DFT results

When Ni<sub>4</sub>Zn<sub>3</sub>Al [P4/mmm] is calculated with r2SCAN, the interband ε2 (3 eV) is 7.0 and the interband ε2 (5 eV) is 8.0.

When LaIr2AlB [Cmcm] is calculated with r2SCAN, the interband ε2 (0.5 eV) is 46, the interband ε2 (0.75 eV) is 34, the interband ε2 (1 eV) is 23, the interband ε2 (1.25 eV) is 23, the interband ε2 (1.5 eV) is 23 and the interband ε2 (2 eV) is 16.